First-principles data

Q: What does rMS-RPBEl give for IrCuAl2 (space group Cmme) (-2.4% uniaxial strain along [010])?
A: The density of electronic states g(E) within roughly 0.2 eV on either side of the Fermi level is 0.086 states/eV per atom.

Task: estimate the revTPSS result for ordered Nb2In0.5Ga0.5C (space group No. 187).
Answer: density of electronic states g(E) within roughly 0.2 eV on either side of the Fermi level 0.433 states/eV per atom

Task: estimate the r²SCAN result for ordered CaZn2Al0.5Ga1.5 (space group No. 21) (constrained to the Ca2Zn4AlSn3 lattice).
Answer: density of electronic states g(E) within roughly 0.2 eV on either side of the Fermi level 0.380 states/eV per atom

Q: What does GGA-PBEsol give for NbIr (space group P4/mmm) (-2.4% biaxial strain in the (100) plane)?
A: The density of electronic states g(E) within roughly 0.2 eV on either side of the Fermi level is 0.770 states/eV per atom, the average vF is 6.420 10⁵ m/s and the direction-averaged in-plane stress σip (positive for tension) is -13.93 GPa.

Q: What does SOGGA give for intermetallic ScRhSnAl4 (space group No. 123) (biaxial ε∥ = +0.5%, (100) plane)?
A: The density of electronic states g(E) within roughly 0.2 eV on either side of the Fermi level is 0.345 states/eV per atom, the strain energy is 0.597 meV atom⁻¹ and the direction-averaged in-plane stress σip (positive for tension) is 1.132 GPa.

Task: estimate the r2SCAN+rVV10 result for strontium subnitride (space group No. 166) (constrained to the Ba2N lattice).
Answer: density of electronic states g(E) within roughly 0.2 eV on either side of the Fermi level 0.281 states/eV per atom and average vF 5.408 10⁵ m/s

Task: estimate the v2-sregTM result for intermetallic Mn4NiIn5 (space group No. 123).
Answer: density of electronic states g(E) within roughly 0.2 eV on either side of the Fermi level 0.673 states/eV per atom, DOS spin polarization near EF -44.38 % and largest on-site spin moment 3.502 μ_B

Q: What does r²SCAN give for Si2C3 (space group R3m) (at 2 GPa) (remark: doubtful: the cell's symmetry or starting geometry may have kept it from a lower structure)?
A: The density of electronic states g(E) within roughly 0.2 eV on either side of the Fermi level is 0.121 states/eV per atom.

Task: estimate the r2SCAN+SOC result for barium niobium sulfide (BaNbS3) (space group No. 221) (biaxial ε∥ = +1.5%, (001) plane).
Answer: density of electronic states g(E) within roughly 0.2 eV on either side of the Fermi level 0.288 states/eV per atom, strain energy 5.222 meV atom⁻¹ and direction-averaged in-plane stress σip (positive for tension) 2.440 GPa

Task: estimate the r²SCAN result for intermetallic Ta5Cr4Co (space group No. 123).
Answer: density of electronic states g(E) within roughly 0.2 eV on either side of the Fermi level 0.738 states/eV per atom

Q: What does HSE give for intermetallic Sc2AgGa2 (space group No. 127)?
A: The density of electronic states g(E) within roughly 0.2 eV on either side of the Fermi level is 0.484 states/eV per atom, the Hill shear modulus is 57.93 GPa, the VRH-averaged elastic modulus E is 141.9 GPa, the C11 is 156.4 GPa, the C12 is 42.84 GPa and the C13 is 62.08 GPa.

Task: estimate the r²SCAN result for aluminum (space group No. 205) (remark: doubtful).
Answer: density of electronic states g(E) within roughly 0.2 eV on either side of the Fermi level 0.385 states/eV per atom

Task: estimate the vdW-DF-cx result for intermetallic ReIr3 (space group No. 194) (remark: doubtful).
Answer: density of electronic states g(E) within roughly 0.2 eV on either side of the Fermi level 0.801 states/eV per atom

Q: What does HSE give for Al5N2PAs2 (space group No. 160)?
A: The density of electronic states g(E) within roughly 0.2 eV on either side of the Fermi level is 0.024 states/eV per atom.

Task: estimate the OFR2 result for niobium disulfide (space group No. 166).
Answer: density of electronic states g(E) within roughly 0.2 eV on either side of the Fermi level 0.640 states/eV per atom and average vF 4.157 10⁵ m/s

Q: What does rMS-RPBEl give for intermetallic Ta8Hg (space group No. 139) (uniaxially strained by +2.4% along [110])?
A: The density of electronic states g(E) within roughly 0.2 eV on either side of the Fermi level is 0.838 states/eV per atom.